* (101) surface of α-cristobalite SiO<sub>2</sub> with 4.9 Q³ silanols per nm², reaction O-W(NtBu)2(NMe2)* → O-WH(NtBu)2* + MeN=CH2 (β-hydride elimination; following O-H* + W(NtBu)2(NMe2)2 → O-W(NtBu)2(NMe2)* + HNMe2; the grafted W is bonded to one O of the surface), in-plane supercell area of 1.63 nm²: r2SCAN+rVV10 calculated thin-slab E<sub>g</sub> including surface states prior to reaction 4.20 eV, calculated band gap of the thin slab at the transition state (surface states included) 2.86 eV, calculated band gap of the thin slab after the reaction step (surface states included, any gas-phase product removed) 3.74 eV
* (0001)-oriented β-Si<sub>3</sub>N<sub>4</sub> covered by NH<sub>2</sub> and NH species at respective areal densities of 6.0 and 6.0 per nm², etch step (*N)Si(OH)3 + H2O(g) + H2O(g) → *NH + H2O(g) + Si(OH)4(g) (H2O breaking the last Si-N back bond, with a second H2O as the proton's relay; once the site has reacted with 2 H2O), simulation cell of 1.50 nm²: r2SCAN+rVV10 calculated E<sub>g</sub> of the thin slab before reaction, surface states included 3.97 eV, calculated thin-slab band gap including surface states after the reaction step and removal of any gaseous product 3.72 eV
* Ge(111):H (1 H per top Ge), etch step (*Ge)2GeF2 → the surface without it + GeF2(g) (GeF2 leaving; once the site has reacted with 1 HF), simulation cell of 1.25 nm²: HSE06-D3(BJ)//r2SCAN+rVV10 (remark: its k-points omit Γ, so the gap may be too wide) calculated E<sub>g</sub> of the thin slab before reaction, surface states included 1.89 eV, vacuum-referenced highest occupied eigenvalue of the slab prior to the step -5.39 eV, slab LUMO energy vs. vacuum before the reaction step -3.50 eV, calculated thin-slab band gap including surface states after the reaction step and removal of any gaseous product 0.59 eV, position of the slab's highest occupied electronic level after the step and loss of any gaseous product (vacuum level set to zero) -4.90 eV, position of the slab's lowest empty electronic level after the step and loss of any gaseous product (vacuum level set to zero) -4.30 eV